First-principles data

Within DFT (r2SCAN), YWO4Br [#12] is found to have a mean Bader charge (Y) of 2.30 e, a mean Bader charge (W) of 3.00 e, a mean Bader charge (O) of -1.15 e and a mean Bader charge (Br) of -0.72 e.

Within DFT (r2SCAN), Ba2CuSn3 [Fmmm] is found to have a mean Bader charge (Ba) of 1.28 e, a mean Bader charge (Cu) of -0.39 e and a mean Bader charge (Sn) of -0.72 e.

Within DFT (r2SCAN), CrRuPt2 [P4/mmm] is found to have a mean Bader charge (Cr) of 1.10 e, a mean Bader charge (Ru) of 0.10 e and a mean Bader charge (Pt) of -0.60 e.

Within DFT (r2SCAN), VFe2Pd9 intermetallic [#123] is found to have a mean Bader charge (V) of 1.29 e, a mean Bader charge (Fe) of 0.84 e and a mean Bader charge (Pd) of -0.33 e.

Ba2Ca3Pt4 intermetallic [#14] was studied in DFT (r2SCAN), where its mean Bader charge (Ba) equals 1.20 e, its mean Bader charge (Ca) equals 1.35 e and its mean Bader charge (Pt) equals -1.62 e.

Mg2CoBr6 (magnesium cobalt bromide) [#162] was studied in r²SCAN+U+rVV10, where its mean Bader charge (Mg) equals 1.71 e, its mean Bader charge (Co) equals 1.14 e and its mean Bader charge (Br) equals -0.76 e.

La2MgNi3As4 (lanthanum magnesium nickel arsenide) [#115] was studied in DFT (r2SCAN), where its mean Bader charge (La) equals 1.56 e, its mean Bader charge (Mg) equals 1.60 e, its mean Bader charge (Ni) equals -0.20 e and its mean Bader charge (As) equals -1.03 e.

Rb3Bi2Br9 [P21/c] was studied in r²SCAN+rVV10, where its mean Bader charge (Rb) equals 0.86 e, its mean Bader charge (Bi) equals 1.49 e and its mean Bader charge (Br) equals -0.62 e.

Within DFT (r2SCAN), Ni3IrGa2 intermetallic [#10] is found to have a mean Bader charge (Ni) of -0.09 e, a mean Bader charge (Ir) of -0.61 e and a mean Bader charge (Ga) of 0.44 e.

C8H4N2 [#31] was studied in r²SCAN+rVV10, where its mean Bader charge (C) equals 0.26 e, its mean Bader charge (H) equals 0.12 e and its mean Bader charge (N) equals -1.27 e.

Within DFT (r2SCAN), Zn4Ga5Al2 intermetallic [#71] is found to have a mean Bader charge (Zn) of 0.03 e, a mean Bader charge (Ga) of -0.37 e and a mean Bader charge (Al) of 0.86 e.

LaMg4Ir2 [P42/mnm] was studied in DFT (r2SCAN), where its mean Bader charge (La) equals 1.47 e, its mean Bader charge (Mg) equals 1.42 e and its mean Bader charge (Ir) equals -3.57 e.